* PtCd (P4/mmm): PBEsol (remark: not checked against measurements) (ħω_p,a)² 43.8 eV², squared Drude plasma frequency (ħω_p)² along c 66.9 eV²
* TiRh₃ (Pm-3m): r2SCAN+SOC (remark: not checked against measurements) squared intraband plasma frequency in energy units, ħ²ω_p² 37.3 eV²
* Sc₂RuIn (P4/mmm): r2SCAN+SOC (remark: not checked against measurements) (ħω_p,a)² 13.4 eV², squared Drude plasma frequency (ħω_p)² along c 28.1 eV²
* TiNi₂Cu (Pmmn), with b the longer of the a and b axes: PBEsol (remark: not checked against measurements) (ħω_p,a)² 22.6 eV², (ħω_p,b)² 19.7 eV², squared Drude plasma frequency (ħω_p)² along c 9.20 eV²
* AuAl (P2₁/m): r2SCAN+SOC (remark: not checked against measurements) square of the intraband plasma energy, xx component along the a axis 24.2 eV², squared Drude plasma energy, yy, along b 35.2 eV², squared Drude plasma frequency in energy units, zz 60.0 eV²
* ZrSi2-type LuGe₂: r2SCAN (remark: not checked against measurements) (ħω_p,a)² 36.8 eV², (ħω_p,b)² 15.5 eV², squared Drude plasma frequency (ħω_p)² along c 48.0 eV²
* SrAg₅ (P6/mmm): r2SCAN (remark: not checked against measurements) (ħω_p,a)² 30.2 eV², squared Drude plasma frequency (ħω_p)² along c 67.6 eV²
* h-Al₂Ti, with b the longer of the a and b axes: RPBE (remark: not checked against measurements) (ħω_p,a)² 14.3 eV², (ħω_p,b)² 10.3 eV², squared Drude plasma frequency (ħω_p)² along c 8.22 eV²
* face-centered cubic rhodium metal: r2SCAN (remark: not checked against measurements) squared intraband plasma frequency in energy units, ħ²ω_p² 106 eV²
* L12 TaIr₃ (Pm-3m): RPBE (remark: not checked against measurements) squared intraband plasma frequency in energy units, ħ²ω_p² 26.6 eV²
* Zr2Al (I4/mcm): PBEsol (remark: not checked against measurements) (ħω_p,a)² 10.9 eV², squared Drude plasma frequency (ħω_p)² along c 19.0 eV²
* β-lithium aluminide (Fd-3m): RPBE (remark: not checked against measurements) squared intraband plasma frequency in energy units, ħ²ω_p² 8.97 eV²
* beta-MgPd3 (Pm-3m): RPBE (remark: not checked against measurements) squared intraband plasma frequency in energy units, ħ²ω_p² 32.3 eV²
* YNi₂Si₂ (I4/mmm): r2SCAN (remark: not checked against measurements) (ħω_p,a)² 21.2 eV², squared Drude plasma frequency (ħω_p)² along c 34.9 eV²
* B2 AgZn: r2SCAN (remark: not checked against measurements) squared intraband plasma frequency in energy units, ħ²ω_p² 93.4 eV²
* Li₂PdAl (F-43m): RPBE (remark: not checked against measurements) squared intraband plasma frequency in energy units, ħ²ω_p² 52.0 eV²
* MnP-type palladium monosilicide: PBEsol (remark: not checked against measurements) (ħω_p,a)² 35.2 eV², (ħω_p,b)² 27.3 eV², squared Drude plasma frequency (ħω_p)² along c 23.4 eV²
* LuRu (Pm-3m): RPBE (remark: not checked against measurements) squared intraband plasma frequency in energy units, ħ²ω_p² 47.2 eV²
* Pt₂CuIn (P4/mmm): r2SCAN+SOC (remark: not checked against measurements) (ħω_p,a)² 18.9 eV², squared Drude plasma frequency (ħω_p)² along c 35.0 eV²
* Pd₅ZnP (P4/mmm): PBEsol (remark: not checked against measurements) (ħω_p,a)² 18.6 eV², squared Drude plasma frequency (ħω_p)² along c 25.1 eV²
* Ta2Si (I4/mcm): r2SCAN+SOC (remark: not checked against measurements) (ħω_p,a)² 7.49 eV², squared Drude plasma frequency (ħω_p)² along c 11.7 eV²
* η2-CuAl (C2/m): PBEsol (remark: not checked against measurements) square of the intraband plasma energy, xx component along the a axis 36.8 eV², squared Drude plasma energy, yy, along b 51.8 eV², squared Drude plasma frequency in energy units, zz 48.2 eV²
* ZrIr (Cmcm): RPBE (remark: not checked against measurements) (ħω_p,a)² 30.6 eV², (ħω_p,b)² 5.70 eV², squared Drude plasma frequency (ħω_p)² along c 13.6 eV²
* Rh₂Si (Pnma): r2SCAN+SOC (remark: not checked against measurements) (ħω_p,a)² 7.88 eV², (ħω_p,b)² 7.42 eV², squared Drude plasma frequency (ħω_p)² along c 10.3 eV²
* B20 rhodium silicide: PBEsol (remark: not checked against measurements) squared intraband plasma frequency in energy units, ħ²ω_p² 1.97 eV²
* Al (Fm-3m): r2SCAN (remark: not checked against measurements) squared intraband plasma frequency in energy units, ħ²ω_p² 153 eV²
* Ta₃AlC₂ MAX phase: RPBE (remark: not checked against measurements) (ħω_p,a)² 3.27 eV², squared Drude plasma frequency (ħω_p)² along c 2.22 eV²
* hexagonal rhenium diboride (P6₃/mmc): PBEsol (remark: not checked against measurements) (ħω_p,a)² 20.8 eV², squared Drude plasma frequency (ħω_p)² along c 71.3 eV²
* L12 NbRu₃: RPBE (remark: not checked against measurements) squared intraband plasma frequency in energy units, ħ²ω_p² 59.3 eV²
* theta-CuAl2 (I4/mcm): PBEsol (remark: not checked against measurements) (ħω_p,a)² 73.1 eV², squared Drude plasma frequency (ħω_p)² along c 84.2 eV²
* L10 TiGa (P4/mmm): RPBE (remark: not checked against measurements) (ħω_p,a)² 25.7 eV², squared Drude plasma frequency (ħω_p)² along c 17.5 eV²
* B2 ruthenium aluminide: r2SCAN+SOC (remark: not checked against measurements) squared intraband plasma frequency in energy units, ħ²ω_p² 61.9 eV²